Simulation summary

MoZn4In8Sn3Sb15O (Pm, no. 6) was studied in r²SCAN+rVV10 (remark: the magnetic order is undecided), where its total magnetic moment per atom equals 0.00 μB/atom.
Within DFT-r2SCAN, the (10-13) surface of Cu3Nb7O19 (P63/m) (remark: may be polar) is found to have a surface energy of 1.13 J/m^2.
Hf(CN2)2 (P42/mnm) was studied in DFT-r2SCAN, where its density ρ equals 3.59 g/cm3, its ΔE vs. competing phases equals 62 meV per atom and its cohesion energy equals 6.41 eV per atom.
Within DFT-HSE06, Ba2Nb2TeO10 (Pbca, no. 61) is found to have a calculated minimum direct band gap of 4.98 eV and a calculated Eg (with SOC) of 4.96 eV.
Within r²SCAN+rVV10, Na3LuBi2Te6 (C2/m, no. 12) is found to have a bulk modulus of 33 GPa.
Within DFT-r2SCAN, ScTi2V3Ga3C3 (Cmc21, no. 36) is found to have a G of 112 GPa and a modulus of elasticity of 270 GPa.
orthorhombic silicon diarsenide was studied in DFT-HSE06, where its calculated minimum direct band gap equals 1.82 eV and its calculated Eg (with SOC) equals 1.73 eV.
Zn35OTe27S7 (P1, no. 1) was studied in HSEsol, where its ΔEf equals -0.64 eV per atom.
indium(III) selenide (In2Se3) (P-3m1, no. 164) was studied in r²SCAN+rVV10, where its G equals 18 GPa and its modulus of elasticity equals 46 GPa.
Within DFT-HSE06, BiAs3O6 (R-3m, no. 166) is found to have a volume of 19.0 Å^3/atom.
Within r²SCAN+rVV10, CsPb2BiSe2S2 (R-3m, no. 166) is found to have a ΔEf of -0.80 eV per atom.
Within DFT-r2SCAN, the V_Se (q = 0) defect in Mo9Se11 (P63/m, no. 176) is found to have a net moment change per monovacancy (ΔM_vac) of 0.00 Bohr magnetons.